Calculations on an N atom (bonded to 1 H at 1.01 Å and 3 Ga at 1.94 to 2.02 Å; bonded to the added H; 1.5 Å into the GaN from the interface at the Ga face (0001) of GaN) at interstitial H (charge +1; 1.3 Å into the GaN from the interface at the Ga face (0001) of GaN) in a stack of Al2O3-on-GaN heterostructure with (0001) substrate orientation with HSE06 ΔSCF (remark: atoms' shifts narrowly missed their lab check; one small model of the interface; the glass has partly ordered) yield a N 1s binding energy shift with respect to the same atom without the defect of 1.15 eV.
Calculations on an N atom (in C4H13HfN2O; bonded to 2 C and Hf) of the adsorbed product of the step O-Hf(NMe2)3* + H2O → O-Hf(NMe2)2(OH)* + HNMe2 (earlier: Hf(NMe2)4 binds at O-H and loses NMe2 as HNMe2) on a-HfO2 (6.7 OH/nm²) (adsorbed at an areal density of 0.84/nm²) with PBEsol ΔSCF on r2SCAN+rVV10 geometries (remark: not checked against measurements; one small patch, and a learned potential made the glass; the product may have lower forms) yield a N 1s CLS vs. the N site with one Hf and 2 C as bonded neighbours in gas-phase TDMAHf of -0.57 eV.
With r2SCAN ΔSCF on r2SCAN+rVV10 geometries, we obtain for an N atom (bonded to 2 H and C, and to Al of the surface; donating an H bond to O) of intact adsorbed aniline on pristine (1-102) facet of α-phase Al2O3 (adsorbed at an areal density of 0.82/nm²) (remark: not checked against measurements) a N 1s binding energy shift relative to N bonded to 2 H and C in gas-phase aniline of 0.56 eV, an initial-state part of the N 1s shift (relative to N bonded to 2 H and C in gaseous aniline) of 1.66 eV and a final-state (screening) part of the N 1s shift (relative to N bonded to 2 H and C in gaseous aniline) of -1.10 eV.
Calculations on an N atom (in C9H17N2Zr; bonded to 2 C and Zr) of the adsorbed product of the step O-H* + ZrCp(NMe2)3 → O-Zr(C5H5)(NMe2)2* + HNMe2 on In2O3(111) (bixbyite, hydroxylated, bridging OH: 3.4 nm⁻²) (adsorbed at an areal density of 0.56/nm²) with PBEsol ΔSCF on r2SCAN+rVV10 geometries (remark: not checked against measurements; the product may have lower forms) yield a N 1s CLS relative to gas-phase ZrCp(NMe2)3 reference (N bonded to 2 C and Zr, mean over 3 atoms) of -0.28 eV.